Computed values

r2SCAN meta-GGA run on LuB3O6 (space group #9) finished: density = 4.68 g/cm³, energy above competing phases = 71 meV/atom, cohesive energy = 6.84 eV/atom
r2SCAN meta-GGA run on BaPd4Sb3 (space group Cmcm) finished: magnetic moment = 0.00 μB/atom